Simulation summary

interstitial Ga in a-Si:H with 10 at.% H (q = +1 e, Fermi level in mid-gap, arithmetic mean over the global-minimum sites of the cells) was studied in r²SCAN+rVV10 on r²SCAN geometries (remark: not checked against measurements; a learned potential made the glass), where its formation energy with μ_Ga = E(bulk Ga) equals -0.05 eV and its solution energy relative to a free Ga atom equals -3.08 eV.
Sodium in an interstitial position in TiAlN2 in #141 (ordered alloy) was studied in optB86b-vdW on r²SCAN geometries (remark: not checked against measurements; a lower, disordered structure isn't counted; it pushes an atom of Al off its site), where its heat of solution of Na from bulk sodium equals 9.11 eV.
Within optB86b-vdW on r²SCAN geometries, substitutional tantalum on the molybdenum site in Mo2N in #141 (rich limits from the elemental reference phases or the onset of spontaneous vacancy formation, neglecting secondary compound phases) (remark: not checked against measurements; the host's order may not be its lowest; the perfect host can distort, which makes this less sure) is found to have a dissolution energy of Ta from bulk Ta (Mo-rich) of -1.40 eV and a dissolution energy of Ta from bulk Ta (N-rich) of -1.66 eV.
One H2O molecule in amorphous SiO2 network averaging 1/6 OH group per Si atom (model stoichiometry Si36O75H6) (deepest energy well in a single cell, centered 1.99 Å from the closest atom of the undisturbed matrix, with a closest contact of 1.74 Å between O and H) was studied in r²SCAN on r²SCAN+rVV10 geometries (remark: not checked against measurements; the glass is a bond-switching model), where its dissolution energy (referenced to the free gas, negative if favorable) equals -0.60 eV.
Lithium in an interstitial position in WSi2 in #139 was studied in RPBE on r²SCAN geometries (remark: not checked against measurements; may not be converged with the cell's size), where its heat of solution of Li from bulk lithium equals 3.53 eV.
Within r²SCAN+rVV10, one Ar atom in SiO2 in a low-density amorphous state (deepest energy well in a single cell, centered 3.52 Å from the closest atom of the undisturbed matrix, with a closest contact of 3.52 Å between Ar and O) (remark: not checked against measurements; the glass is a bond-switching model) is found to have a dissolution energy (referenced to the free gas, negative if favorable) of -0.23 eV and a ZPE correction to the solution energy of 0.01 eV.
Substitutional nickel on the nitrogen site in ZrN in #225 was studied in RPBE on r²SCAN geometries (remark: not checked against measurements), where its solution energy of Ni relative to bulk Ni and N2 equals 4.11 eV.
an extra Cu atom in amorphous SiO2 of low density (charge +1, Fermi level at mid-gap, mean over cells' lowest sites) was studied in r2SCAN (remark: not checked against measurements; the glass is a bond-switching model), where its formation energy with μ_Cu = E(bulk Cu) equals 2.12 eV and its solution energy relative to a free Cu atom equals -1.78 eV.
Tl dissolved interstitially in a-SiCN:H with 39% H (q = 0, average of the lowest-energy sites of the cells) was studied in HSE06 on r²SCAN geometries (remark: not checked against measurements; the glass is a bond-switching model), where its solution energy relative to a free Tl atom equals -0.33 eV.
Cu on C's site in Mo2C in Pbcn was studied in RPBE on r²SCAN geometries (remark: not checked against measurements), where its Cu impurity formation energy, referenced to bulk Cu and diamond equals 4.56 eV.
Cu dissolved interstitially in a-SiCN:H with 21% H (q = +1 e, Fermi level in mid-gap, arithmetic mean over the global-minimum sites of the cells) was studied in HSE06 on r²SCAN geometries (remark: not checked against measurements; the glass is a bond-switching model; the guest binds to a flaw of the glass in some cells; the glass settled further in some cells), where its solution energy relative to a free Cu atom equals -2.31 eV.
Within r2SCAN, interstitial N in Ni3Si in Pm-3m (most stable site, N next to 6 Ni, N taken from N2 gas) (remark: not checked against measurements) is found to have a solution energy without ZPE correction of 1.97 eV and an E_sol (with ZPE) of 2.03 eV.
One NH3 molecule in organosilicate glass (SiCOH) with two methyl groups to three Si (modelled as Si27C18O45H54) (at one cell's lowest site, centred 3.16 Å from the nearest atom of the undisturbed glass, closest contact H to O 2.34 Å) was studied in r²SCAN on r²SCAN+rVV10 geometries (remark: not checked against measurements; the glass is a bond-switching model), where its dissolution energy (referenced to the free gas, negative if favorable) equals -0.25 eV.
Carbon in an interstitial position in Ni3Al in #221 (ground-state site, C–Ni coordination number 6, carbon uptake from CH4 with H2 evolution) was studied in PBEsol on rescaled r²SCAN geometries (remark: not checked against measurements; run without spin, though r2SCAN would give the crystal moments), where its solution energy without ZPE correction equals 0.72 eV and its solution energy including r2SCAN zero-point energy equals 0.20 eV.
Within HSE06 on r²SCAN geometries, an extra Ga atom in amorphous SiBCN with 8% H (charge 0, mean over cells' lowest sites) (remark: not checked against measurements; the glass is a bond-switching model; the guest binds to a flaw of the glass in some cells; the glass settled further in some cells) is found to have a solution energy relative to a free Ga atom of -2.27 eV.
Substitutional nickel on the hafnium site in HfN in #225 (rich limits from the elemental reference phases or the onset of spontaneous vacancy formation, neglecting secondary compound phases) was studied in PBEsol on r²SCAN geometries (remark: not checked against measurements), where its dissolution energy of Ni from bulk Ni (Hf-rich) equals 3.03 eV and its dissolution energy of Ni from bulk Ni (N-rich) equals 1.13 eV.